First-principles data

* monoclinic PtTi3Si4 in No. 6, neutral Pt vacancy defect (Vac_Pt), 32-atom supercell: HSE06 electronic density of states near the Fermi level (within about 0.4 eV) 0.408 states/eV per atom
* tetragonal GaIn2Zr in No. 123, neutral In vacancy defect (Vac_In), 32-atom supercell: HSE06 electronic density of states near the Fermi level (within about 0.4 eV) 0.395 states/eV per atom